First-principles data

| crystal | symmetry | case | theory | remark | result |
|---|---|---|---|---|---|
| CoFeSr$_3$O$_6$ | R$\bar{3}$c, #167 | - | r2SCAN | - | net magnetic moment μ 0.5 μ_B/atom |
| SnMg$_2$SiN$_4$ | Pc, #7 | - | PBE | - | ρ 4.176 g/cm³; mean distance to the closest neighbouring atom 1.917 Å; unit-cell edge length a 5.286 Å; length of lattice vector b 6.772 Å; lattice parameter c 5.587 Å; interaxial angle β in the conventional cell 90.00 degrees |
| hexagonal VBaSe$_3$ | - | +3% biaxial strain in the (0001) plane, other dimensions held | PBE | - | mean distance to the closest neighbouring atom 2.750 Å; shortest Ba–X distance (X in the first shell) 3.613 Å; maximum distance from Ba to its first-shell neighbors 3.681 Å |
| ZrHfSe$_2$Te$_2$ | - | sheet | WC | doubtful | density of states within about 0.2 eV of the Fermi energy 0.147 states/eV per atom |
| NiFe | Pm$\bar{3}$m, #221 | on the lattice of FePd | SevenNet-0 (machine-learned potential) | without LO-TO splitting | highest phonon wavenumber at q = 0 (without LO–TO splitting) 147 cm^-1 |
| Sb$_2$AsPO$_{10}$ | C2, #5 | +1.5% uniaxial strain along [001] | PBE | - | unit-cell edge length a 6.902 Å; length of lattice vector b 8.436 Å; lattice parameter c 7.296 Å; ρ 4.425 g/cm³; mean distance to the closest neighbouring atom 1.728 Å; shortest As–X distance (X in the first shell) 1.708 Å |
| Sc5YN6 | P2/m | - | PET-MAD-S 1.6 (machine-learned potential) | - | bulk modulus B 183 GPa |
| TiPbCl$_3$I$_3$ | - | sheet, +0.8% biaxial strain in its plane | PET-MAD-S 1.6 (machine-learned potential) | - | strain energy per atom 0.310 meV atom⁻¹; avg. in-plane σ$_{2D}$ (tension > 0) 0.103 N/m |